Computed values

When BaGe2MgPd in I-4m2 is calculated with r2SCAN, the states at the Fermi level per eV per atom of its element (Ba 5d) is 0.36, the states at the Fermi level per eV per atom of its element (Pd 4d) is 0.29, the states at the Fermi level per eV per atom of its element (Ge 4s) is 0.038 and the states at the Fermi level per eV per atom of its element (Ge 4p) is 0.50.